Compound & Space group & Method & Remark & Result \\
\hline
ZrTaZn4 & F-43m & r2SCAN & - & color coordinate L* 76; CIE a* -1; yellowness (b*) 7; C* 7 \\
C$_{3}$H$_{5}$N$_{5}$O$_{6}$ & P$\bar{1}$ & r2SCAN+rVV10 & - & shear modulus μ 7.9 GPa; modulus of elasticity in tension 21.1 GPa; Poisson ratio (ν) 0.33; crystal density 1.93 g cm⁻³; incompressibility K 20.5 GPa; universal anisotropy index (5G_V/G$_{R}$ + K$_{V}$/K$_{R}$ − 6) 4.5 \\
Zr$_{4}$Ni$_{3}$Rh & Pmm2 & r2SCAN & metallic, and in good metals electrons carry most of the heat & Pugh ratio (K/G) 4.54; v$_{l}$ 4.99 km/s; transverse sound velocity 2.06 km/s; Debye sound velocity v$_{D}$ 2.33 km/s; Debye characteristic temperature 270 K; glass limit of κ$_{lat}$ 0.77 W/(m K) \\
HfTcPtAl & F$\bar{4}$3m & r2SCAN & - & occupation n_5d per Hf atom 3.0; barycentre of the filled part of the Hf 5d band referenced to the valence band edge E$_{v}$ -3.43 eV; occupation n_4d per Tc atom 6.5; barycentre of the filled part of the Tc 4d band referenced to the valence band edge E$_{v}$ -2.01 eV; occupation n_5d per Pt atom 8.8; barycentre of the filled part of the Pt 5d band referenced to the valence band edge E$_{v}$ -4.79 eV \\
TiWIr$_{6}$ & P4/mmm & r2SCAN & - & ⟨q$_{Bader}$⟩(Ti) 1.65 e; ⟨q$_{Bader}$⟩(W) 1.38 e; ⟨q$_{Bader}$⟩(Ir) -0.50 e \\
HfNbTe$_{4}$ & C2/m & r2SCAN+rVV10 & - & ⟨q$_{Bader}$⟩(Hf) 1.72 e; ⟨q$_{Bader}$⟩(Nb) 1.28 e; ⟨q$_{Bader}$⟩(Te) -0.75 e \\
LiCa$_{2}$CoN$_{2}$ & P4$_{2}$/mnm & r2SCAN & - & electron effective mass in the ab plane 0.94 mₑ; c-axis electron effective mass 10 mₑ \\
gallium(III) sulfide (Ga$_{2}$S$_{3}$) & I4$_{1}$md & r2SCAN+rVV10 & - & mean atoms-in-molecules (AIM) basin volume for Ga 12.5 Å³; mean atoms-in-molecules (AIM) basin volume for S 31.4 Å³ \\
Ca$_{3}$CoRhO$_{6}$ & C2/c & r2SCAN+U & - & occupation n_3d per Co atom 7.2; barycentre of the filled part of the Co 3d band referenced to the valence band edge E$_{v}$ -3.71 eV; occupation n_4d per Rh atom 7.0; barycentre of the filled part of the Rh 4d band referenced to the valence band edge E$_{v}$ -3.57 eV; occupation n_2p per O atom 5.2; barycentre of the filled part of the O 2p band referenced to the valence band edge E$_{v}$ -3.18 eV \\
Ba2YMn2F11 & P32 & r2SCAN+U & - & shortest Mn–F bond length 2.03 Å; shortest Y–F bond length 2.16 Å; shortest Ba–F bond length 2.60 Å \\
Ni3Al15Ge4 & Im-3m & r2SCAN & - & occupation n_4p per Ge atom 2.9; Ge 4p-band center vs. E$_{F}$ (occupied states) -3.20 eV \\
SrPdPtGe$_{2}$ & P4/nmm & r2SCAN & - & worst-axis ρ$_{0λ}$ 39.6 ×10⁻¹⁶ Ω m² \\
MnFeCl4 & C2/m & r2SCAN+U+rVV10 & - & in-plane electron effective mass 1.6 mₑ; electron density-of-states effective mass 2.7 mₑ; N$_{c}$ at 300 K 1.1e+20 per cm³; ΔE to next CB (same spin) 0.85 eV; opposite-spin CB edge relative to the overall CB minimum 1.03 eV; hole effective mass m$_{h}$* 6.1 mₑ \\
Na$_{3}$TlIn$_{2}$Br$_{6}$ & C2/m & r2SCAN+rVV10 & - & mean atomic volume 30.3 Å³/atom \\
MnTeO4 & Cmmm & r2SCAN+U & - & manganese 3d density of states at the Fermi energy per eV per manganese atom 0.37; tellurium 5s density of states at the Fermi energy per eV per tellurium atom 0.049; tellurium 5p density of states at the Fermi energy per eV per tellurium atom 0.007; oxygen 2p density of states at the Fermi energy per eV per oxygen atom 0.10 \\
Tl$_{3}$CaCu$_{2}$F$_{9}$ & C2 & r2SCAN+U & - & shortest Cu–F bond length 1.90 Å; shortest Ca–F bond length 2.20 Å; shortest Tl–F bond length 2.72 Å \\